formula & symmetry & case & functional & lattice component of thermal conductivity (κ$_{l}$) [W/m·K] & phonon thermal conductivity of the isotopically pure crystal [W/m·K] & lattice contribution to the thermal conductivity with 100 nm grains [W/m·K] & phonon thermal diffusivity D$_{ph}$ [mm²/s] & ρc_v [MJ/(m³ K)] & anharmonic phonon linewidth as a percentage of phonon frequency (weighted by heat capacity) \\
\hline
F$_{6}$NiSi & R$\bar{3}$, no. 148 & absolute temperature 300 K & r2SCAN+U & 9.4 & 9.4 & 6.5 & 3.3 & 2.87 & 1.6 \\